First-principles data

Within r2SCAN, Ba2RuAlO6 (space group Fm-3m, no. 225) (+1.5% shear strain between [110] and [001]) (remark: not the ground state) is found to have a computed band gap of 0.63 eV. Within PBEsol, Ti4NbCo (space group P4/mmm) (+6.75% shear strain between [001] and [100]) is found to have a frequency of the lowest Γ-point optical mode (negative values denote imaginary frequencies) of 85.18 cm-1. Within PBEsol, LaYO3 (space group P21/m) is found to have a ΔE relative to Pnma of 61.26 meV per atom. Within HSE06, Ga2BSb3 (space group Imm2, no. 44) is found to have a computed minimum direct band gap of 0.844 eV. Within r2SCAN, CsCuS (space group Cmcm, no. 63) is found to have a frequency of the lowest Γ-point optical mode (negative values denote imaginary frequencies) of 32.65 cm-1, a ⟨ε_∞⟩ of 3.897 and an isotropically averaged refractive index n(λ → ∞) of 1.974. NbRu2Al (space group Fm-3m) (+1% uniaxial strain along [111]) was studied in SevenNet-0 (machine-learned potential) (remark: without LO-TO splitting), where its highest Γ-point phonon frequency equals 270 cm-1. Zr3Ti2NbN6 (space group P3m1, no. 156) was studied in MACE-MPA-0 (machine-learned potential), where its bulk modulus B_0 equals 263 GPa. SrPtAuIn (space group R3m, no. 160) was studied in PBEsol, where its product of resistivity and electron mean free path, averaged over directions equals 13.42 10⁻¹⁶ Ω m², its basal-plane ρλ equals 10.60 10⁻¹⁶ Ω m², its c-axis resistivity–mean free path product equals 28.69 10⁻¹⁶ Ω m², its ν_VRH equals 0.308, its isotropic aggregate V_P equals 3.066 km s⁻¹ and its polycrystalline transverse sound velocity equals 1.614 km s⁻¹.